## monoclinic ordered GeS0.5Te0.5 [Cm], under biaxial strain of -2.25% in the (100) plane, other dimensions fixed
MACE-MPA-0 (machine-learned potential) results
E_strained − E_unstrained: 7.992 meV/atom
average in-plane stress (tensile positive): -2.393 GPa

## orthorhombic ordered W0.75Mo0.25O3 [Pmm2], -1.2% [010] uniaxial strain
PET-OMAD-S (machine-learned potential) results
E_strained − E_unstrained: 1.277 meV/atom
uniaxial stress σ (positive in tension): -2.367 GPa

## rhombohedral yttrium aluminum oxide (YAlO3) [R-3c], -2.4% [0001] uniaxial strain
GGA-PBE results
E_strained − E_unstrained: 6.114 meV/atom
uniaxial stress σ (positive in tension): -7.938 GPa

## hexagonal tin molybdenum sulfide (SnMoS4) [P-6m2], biaxially strained by -1.2% in the (0001) plane
r2SCAN+rVV10 results
E_strained − E_unstrained: 4.843 meV/atom
average in-plane stress (tensile positive): -3.180 GPa

## Pb2MgSSe2 [Immm], +3% biaxial strain in the (010) plane
MACE-MPA-0 (machine-learned potential) results
E_strained − E_unstrained: 15.89 meV/atom
average in-plane stress (tensile positive): 2.956 GPa

## monoclinic indium gallium aluminum phosphide (In4GaAlP6) [Cm], shear strain of +1.12% between the [001] and [010] directions
r2SCAN+D3(BJ) results
E_strained − E_unstrained: 0.242 meV/atom
shear stress τ: 0.295 GPa

## monoclinic ordered Hf0.5Ti0.5S2 [P2/m], shear strain of +0.75% between the [010] and [001] directions
PBE+D3(BJ) results
E_strained − E_unstrained: 0.207 meV/atom
shear stress τ: 0.455 GPa

## ZrTiSe4, sheet, -1% biaxial strain in its plane
GGA-PBEsol results
E_strained − E_unstrained: 2.547 meV/atom
mean in-plane 2D stress (positive = tensile): -0.899 N/m

## trigonal hafnium zirconium titanium nitride (HfZrTiN3) [P3m1], biaxially strained by +2.25% in the (0001) plane
SevenNet-0 (machine-learned potential) results
E_strained − E_unstrained: 11.40 meV/atom
average in-plane stress (tensile positive): 7.297 GPa

## ilmenite-type MnGeO3 [R-3], -2.4% uniaxial strain along [0001]
GGA-PBEsol results
E_strained − E_unstrained: 3.676 meV/atom
uniaxial stress σ (positive in tension): -4.623 GPa

## cubic antiperovskite SnSr3O, -3% [110] uniaxial strain
GGA-PBE results
E_strained − E_unstrained: 7.119 meV/atom
uniaxial stress σ (positive in tension): -2.791 GPa

## cubic SrTiO3 [Pm-3m], +3% biaxial strain in the (001) plane, other dimensions held
rigid-ion Morse (force field) results
E_strained − E_unstrained: 23.23 meV/atom
average in-plane stress (tensile positive): 9.464 GPa

## monoclinic scandium gallium nitride (Sc5GaN6) [C2/m], shear strain of +1.5% between the [001] and [010] directions
SevenNet-0 (machine-learned potential) results
E_strained − E_unstrained: 0.803 meV/atom
shear stress τ: 1.537 GPa

## monoclinic ordered Sn0.2Si0.3Ge0.5 [Cm], biaxially strained by +1.2% in the (100) plane
GGA-PBEsol results
E_strained − E_unstrained: 2.954 meV/atom
average in-plane stress (tensile positive): 1.688 GPa

## orthorhombic lead bismuth niobium oxide (Pb2BiNbO6) [Amm2], -2% [001] uniaxial strain
GGA-PBE results
E_strained − E_unstrained: 0.631 meV/atom
uniaxial stress σ (positive in tension): -0.348 GPa

## purple plague (AuAl2) [Fm-3m], +1.5% uniaxial strain along [001]
PET-OMat-S (machine-learned potential) results
E_strained − E_unstrained: -0.183 meV/atom
uniaxial stress σ (positive in tension): -0.217 GPa

## hexagonal niobium nitride (Nb5N6) [P6_3/mcm], biaxially strained by +1.5% in the (0001) plane
MACE-MPA-0 (machine-learned potential) results
E_strained − E_unstrained: 8.451 meV/atom
average in-plane stress (tensile positive): 7.835 GPa

## MnFe3Ni4 [P2/m], +1.5% biaxial strain in the (001) plane, other dimensions held
MEAM (force field) results
E_strained − E_unstrained: 6.246 meV/atom
average in-plane stress (tensile positive): 5.536 GPa

## orthorhombic scandium niobium oxide (ScNbO4) [Pmn2_1], under uniaxial strain of -3% in the [001] direction, other dimensions fixed
GGA-PBEsol results
E_strained − E_unstrained: 9.459 meV/atom
uniaxial stress σ (positive in tension): -8.753 GPa

## Cs2TeSe2 [Cmc21], +1.6% uniaxial strain along [010], other dimensions held
PET-OMAD-S (machine-learned potential) results
E_strained − E_unstrained: 0.833 meV/atom
uniaxial stress σ (positive in tension): 0.465 GPa

## monoclinic Al2Ga2GeO8 [C2/m], -2.4% [001] uniaxial strain
MACE-MPA-0+D3(BJ) (machine-learned potential) results
E_strained − E_unstrained: 4.357 meV/atom
uniaxial stress σ (positive in tension): -5.414 GPa

## β-GaN, +2.25% [111] uniaxial strain
Tersoff (force field) results
E_strained − E_unstrained: 5.675 meV/atom
uniaxial stress σ (positive in tension): 7.141 GPa

## trigonal ordered GaTe0.125Se0.875 [P3m1], +1% [11-20] uniaxial strain
PBE+D3(BJ) results
E_strained − E_unstrained: 0.557 meV/atom
uniaxial stress σ (positive in tension): 0.797 GPa

## trigonal ordered In0.5Ga0.5Sb [P3m1], biaxially strained by -3.6% in the (10-10) plane
GGA-PBEsol results
E_strained − E_unstrained: 24.53 meV/atom
average in-plane stress (tensile positive): -3.430 GPa